Simulation summary

1. monoclinic PuH<sub>2</sub>Cl<sub>6</sub> (#15): r2SCAN+rVV10 m<sub>e</sub>* 34.00 m0
2. triclinic Ga<sub>2</sub>MgTeSe<sub>3</sub> (#1): r2SCAN+rVV10 m<sub>e</sub>* 0.23 m0
3. triclinic Sn<sub>5</sub>La<sub>12</sub>S<sub>28</sub> (#1): r2SCAN+rVV10 m<sub>e</sub>* 9.20 m0
4. orthorhombic Sr<sub>3</sub>NaSb<sub>2</sub>H (#71): r2SCAN+rVV10 m<sub>e</sub>* 0.75 m0
5. tetragonal Cs<sub>2</sub>PoBr<sub>4</sub>Cl<sub>2</sub> (#139): r2SCAN+rVV10 m<sub>e</sub>* 0.51 m0
6. tetragonal Mg<sub>2</sub>BaH<sub>6</sub> (#123): r2SCAN m<sub>e</sub>* 0.41 m0
7. C13H9BrN4 (Cc): r2SCAN+rVV10 m<sub>e</sub>* 5.30 m0
8. Li7MoO6 (P1): r2SCAN+U m<sub>e</sub>* 4.70 m0